First-principles data

ordered Hf0.75Ti0.25O2 in P-43m, Va_Hf⁰ defect, cell size N_atoms = 24
functional: GGA-PBE
net spin moment of the cell: 0.001 μB
largest spin moment on one atom: 0.000 μB

hafnium titanium zirconium oxide (HfTiZr2O8) in Fmm2, F_O defect (4-fold site), substitution level 1/16
functional: r²SCAN+D3(BJ)-ATM
net spin moment of the cell: 1 μB